First-principles data

Compound; Symmetry; Case; Theory; Density of states N(E) averaged over approximately EF ± 0.2 eV [states/eV per atom]
Pb3C2Ge; Imm2; -; HSE06 hybrid DFT; 0.116
Hf3SSe2Te3; P3m1, No. 156; -3% biaxial strain in the (0001) plane; MS-B86bl; 0.256